GW (G0W0 from r2SCAN) predicts that inverse spinel cobalt orthotitanate (Imma, #74) (remark: not the ground state) has a computed largest eigenvalue gap in the neighborhood of the Fermi level of 1.534 eV and a computed gap between the highest occupied and lowest unoccupied levels of 1.534 eV.